Simulation summary

formula & space group & system & method & remark & result \\
\hline
two-atom system of uncharged Cu and Ta in free space & - & pair energy minus the sum of the isolated-atom energies, lowest state found & scalar-relativistic CCSD(T) & not checked against measurements & interatomic potential energy U(r) at r = 0.8 Å 406.6 eV; interatomic potential energy U(r) at r = 0.9 Å 237.1 eV \\
two-atom system of uncharged He and V in free space & - & pair energy minus the sum of the isolated-atom energies, lowest state found & scalar-relativistic ωB97M-V & not checked against measurements & interatomic potential energy U(r) at r = 0.05 Å 9301.4 eV; interatomic potential energy U(r) at r = 0.07 Å 5908.5 eV; interatomic potential energy U(r) at r = 0.1 Å 3508.7 eV; interatomic potential energy U(r) at r = 0.125 Å 2480.7 eV; interatomic potential energy U(r) at r = 0.15 Å 1847.6 eV; interatomic potential energy U(r) at r = 0.2 Å 1125.4 eV \\
wurtzite GaN & P63mc & Ge on Ga's site next to a vacancy of Ga, charge +1, spin 3/2, about C1 symmetry, nucleus: Ga with 4 N at 1.93 to 1.94 Å, 3.89 Å from the atom with the most spin, mean of 3 alike & r2SCAN on HSE06 geometries & the ground state is unsure; the isotropic part lacks core polarization; in a test radical the isotropic part was over 25% off the all-electron value & isotropic hyperfine parameter a(⁶⁹Ga) -35.3 MHz; b(⁶⁹Ga) (axial hf term, A∥ = a + 2b) -0.31 MHz \\
free-standing (010) slab of polar orthorhombic (Pca21) Hf$_{0.5}$Zr$_{0.5}$O$_{2}$ with 6 cation layers & - & both faces modified, each with 1 × (2 Cl replacing one O) per 27 Å² cell, Hf and Zr occupying alternate planes, polar along c & r2SCAN+rVV10 & not checked against measurements & average metal–chlorine bond distance for surface Cl bonded to 2 cations 2.61 Å; mean net Bader charge of surface Cl coordinated to 2 metal atoms -0.64 e; average metal–oxygen bond distance for surface O bonded to 2 cations 1.91 Å; mean net Bader charge of surface O coordinated to 2 metal atoms -1.14 e; average metal–oxygen bond distance for surface O bonded to 4 cations 2.18 Å; mean net Bader charge of surface O coordinated to 4 metal atoms -1.36 e \\
the aqueous cleavage of the Ti-N bond of Ti(OOH)(OH)2-NHTi(OH)3 (a cluster model of titanium nitride in peroxide) by HF & - & 3 further explicit waters, etchant at 1 mol/L, a path on which the metal first binds the new group & ωB97M-V/SMD//B3LYP-D4 & this method missed its lab check; the metal has fewer neighbors than in many solids, so may react far more easily than its film; the metal may hold too few waters; ωB97M-V's barriers on metals are below measured ones; forms with a further bridge, which can be much lower, were left out & gas-phase electronic contribution to ΔG‡ at 25 °C 53.6 kJ mol⁻¹; continuum solvation correction ΔΔG_solv to the free-energy barrier at 25 °C -14.2 kJ mol⁻¹; ZPE part of the Gibbs barrier (25 °C) -6.6 kJ mol⁻¹; thermal enthalpy part of the Gibbs energy barrier at 25 °C -0.1 kJ mol⁻¹; ΔG‡ − ΔH‡ at 25 °C (entropic term, −TΔS‡) 0.6 kJ mol⁻¹ \\
amorphous InGaZnO$_{4}$ with a low mass density of 5.53 g cm⁻³ & - & O atom (bonded to 2 In, 1 Ga and 1 Zn at 1.88 to 2.35 Å), defect-free quenched configuration #7 & HSE06 on r2SCAN geometries & such values missed their lab check; a learned potential made the glass & C_Q(¹⁷O) -2.65 MHz \\
Ru & P63/mmc & step along [-12-10] (that of faces tilted towards (0001)) on the (10-11) surface, unreconstructed, terrace ending in a close pair of planes, one layer high, from the vicinal (10-12) surface with terraces 6.0 Å wide, lowest-energy edge termination in PBEsol, whose least coordinated atom is Ru with 7 neighbours & GGA-PBEsol & such dipoles came out smaller than the few measured ones & step dipole per period along the edge (positive values lower the work function) 0.163 D \\
H-terminated Si(100)-(2×1) (one H per dimer atom) & - & band of the rock of CH2 bonded to C and N (mixed with the rock of CH3 bonded to C; 3 modes per cell) at the reacting site after the step Si-H* + Hf(NEtMe)4 → Si-Hf(NEtMe)3* + HNEtMe, 1.2 nm² supercell & GGA-PBEsol & not checked against measurements; the product may have lower forms & IR intensity per cell with the field normal to the surface 0.1 km/mol \\
adsorbate-free InP(001) in the 2×4 mixed-dimer structure & - & reaction AsH2C(CH3)3(g) → AsHC(CH3)3* + H* (dissociative adsorption; AsHC(CH3)3 goes to the In atom and H to the P atom) at the two atoms of one dimer (bare In and bare P), surface cell area 2.77 nm² & transition-state theory on ωB97M-V//r2SCAN+rVV10 & r2SCAN+rVV10 missed its lab check on barriers & log10 k (s⁻¹) for barrier crossing from the adsorbed state, 400 °C 3.1; log10 k (s⁻¹) for barrier crossing from the adsorbed state, 550 °C 4.8; log10 k (s⁻¹) for barrier crossing from the adsorbed state, 700 °C 6.1 \\
the gas-phase ligand exchange Ir(CH2CHCH2)(CO)3 + SiH2Cl2 → IrCl(CO)3 + SiH2ClCH2CHCH2 & - & - & ωB97M-V//ωB97X-D3(BJ) & not checked against measurements & molar reaction enthalpy Δ$_{r}$H at T = 298 K 28.1 kJ mol⁻¹; Gibbs free energy of the products relative to the reactants at 100 °C and 1 bar 16.9 kJ mol⁻¹; Gibbs free energy of the products relative to the reactants at 200 °C and 1 bar 14.4 kJ mol⁻¹; Gibbs free energy of the products relative to the reactants at 300 °C and 1 bar 12.0 kJ mol⁻¹; Gibbs free energy of the products relative to the reactants at 400 °C and 1 bar 9.7 kJ mol⁻¹ \\
the gas-phase reaction MoOCl2 → MoOCl + Cl & - & - & optB88-vdW//PBE0-D3(BJ) & - & enthalpy change for the reaction at 298 K 436.4 kJ mol⁻¹ \\
two-atom system of uncharged Rh and Tl in free space & - & lowest-energy spin-unrestricted solution found & scalar-relativistic r2SCAN & spin-contaminated, so the true ground state's may differ & number of spin-up minus spin-down electrons with the atoms 0.5 Å apart 0.00; number of spin-up minus spin-down electrons with the atoms 1.1 Å apart 2; number of spin-up minus spin-down electrons with the atoms 2 Å apart 0.00 \\
Mo(110)-(2×1) with 0.5 ML of O in threefold hollow sites & - & F atom (bonded to B; one of 2 alike) of intact adsorbed BF3, surface coverage 0.89 nm⁻² & r2SCAN+rVV10 & - & fluorine–boron bond length 1.34 Å; height above the topmost non-hydrogen atom of the adsorbate-free surface 2.3 Å \\
freestanding ZrO$_{2}$ membrane with (101) faces and 8 cation layers, derived from the centrosymmetric Pbcn polymorph & - & indexing cell 5.0 Å × 5.6 Å × 5.2 Å, H$_{2}$O uptake of 2 per 41 Å² per side & PBEsol on r2SCAN+rVV10 geometries & the same calculation in r2SCAN+rVV10 missed its lab check; the Pbcn crystal isn't quite a minimum; it may have no barrier to the lower form; rough, as the bare film leaves this phase; only metastable & binding energy per adsorbed H$_{2}$O relative to the pristine film (negative for favorable binding) -1.012 eV \\
monoclinic (P21/c) ZrO2 with Sr on 6.25% of the cation sites and compensating vacancies on 3.12% of the O sites & - & clamped to the polar phase's (001) plane at -2% biaxial strain, in its own lowest orientation, one quasi-random Zr30Sr2O62 cell & r2SCAN+rVV10 & - & average Bader charge of Sr 1.59 e; average Bader charge of Zr 2.67 e; average Bader charge of O -1.34 e \\
monoclinic HfO$_{2}$ & P2$_{1}$/c & C-for-O substitution (CO), charge +3, spin 1/2, on the O site with 3 Hf at a mean 2.08 Å, about C1 symmetry, nucleus: Hf with 6 O at 2.02 to 2.28 Å and 1 C at 2.45 Å, 2.45 Å from the atom with the most spin & HSE & the isotropic part lacks core polarization & isotropic hyperfine coupling constant of ¹⁷⁷Hf 60.8 MHz; ¹⁷⁷Hf dipolar HFC A$_{dip}$ (A∥ = A$_{iso}$ + 2A_dip) 6.84 MHz \\
Si dangling bond back-bonded to two Si and one O near the SiO$_{2}$/Si(001) interface & - & 1.2 Å into the Si from interface 1, total charge 0, reaction: Si• + H2O → Si-OH + H & HSE & one path at one site in one model; the released atom ends up bonded, not free; an end point may not be fully relaxed; not checked against measurements & energy change from the isolated neutral dangling bond and gaseous H$_{2}$O to the final state -0.77 eV \\
ligand exchange between [NbO(OH)₄(H₂O)]⁻ and HF yielding [NbOF(OH)₃(H₂O)]⁻ and H₂O in aqueous solution & - & - & ωB97M-V/SMD//B3LYP-D4 with no outer waters & not checked against measurements, and ωB97M-V/SMD's mean absolute error on binding constants is 8.1 log units & decimal logarithm of the equilibrium constant K at 25 °C 11.6; standard Gibbs free energy change for the reaction at 25 °C -65.9 kJ mol⁻¹ \\
reactant complex of the gas-phase ligand exchange Ir(MeCp)(chd) + AlCl3 → Ir(chd)Cl + Al(MeCp)Cl2 & - & singlet; chd: 1,3-cyclohexadiene & PW6B95-D3(BJ)//ωB97X-D3(BJ) & not checked against measurements & ΔH(298 K) relative to separated reactants -72.1 kJ mol⁻¹ \\
amorphous Ga-Zn oxide (Ga:Zn = 5:1) & - & O atom (bonded to 3 Ga; to 4 Ga without the defect; 3.39 Å from the defect) at interstitial H (charge -1; as H on metal; nearest metals Ga at 1.6 Å, Ga at 2.4 Å, Ga at 2.9 Å, Ga at 3.0 Å and Zn at 3.1 Å) & HSE06 on r2SCAN geometries & such values missed their lab check; a learned potential made the glass; usually not the lowest form at this charge & C_Q(¹⁷O) 3.50 MHz \\
an extra Cu atom in amorphous MgSiO3 & - & charge -1, Fermi level at mid-gap, mean over cells' lowest sites & PBEsol on r2SCAN geometries & not checked against measurements; a learned potential made the glass & dissolution energy relative to bulk Cu 3.21 eV; solution energy relative to an isolated Cu atom -0.87 eV \\
amorphous ternary oxide containing indium and zinc in a mole ratio of 1 to 2 & - & In atom (with a share of the trapped electrons; neighbours O at 2.18, 2.20, 2.28 and 2.43 Å; nearest metal Zn at 2.93 Å; 1.95 Å from the defect) at an O vacancy (charge 0; the missing O was bonded to 1 In and 3 Zn; nearest metals In at 1.9 Å, Zn at 2.0 Å, Zn at 2.5 Å, Zn at 2.6 Å and Zn at 3.3 Å) & r2SCAN ΔSCF & not checked against measurements; a learned potential made the glass; the structure isn't a minimum in HSE06; includes a lasting rearrangement of the glass & In 3d core-level binding energy shift relative to the In average in the defect-free film -0.29 eV \\
the gas-phase dissociative ionization e⁻ + MoCpCl(CO) → MoCl(CO)⁺ + Cp + 2 e⁻ & - & - & B2GP-PLYP-D3(BJ)//ωB97X-D3(BJ) & not checked against measurements & thermochemical threshold E$_{th}$(0 K) 12.08 eV \\
wurtzite AlN(0001) thin film sandwiched between IrAl(110) electrodes under short-circuit conditions & - & 8 cation layers thick, CsCl-type IrAl strained to match the film, abrupt interfaces, single domain & r2SCAN+rVV10 & this method missed its lab check; the electrode is strained by up to 5.8%; sensitive to the k-mesh; includes any change in the interface's bonding & electron barrier change ΔΦ$_{n}$ upon polarization switching (away from the electrode minus toward it) -0.04 eV; thick-film-scaled change in the interfacial barrier E$_{C}$ − E$_{F}$ on ferroelectric switching (P away from minus toward the electrode) -0.04 eV; effective electrode screening length (λ$_{eff}$) -0.001 Å \\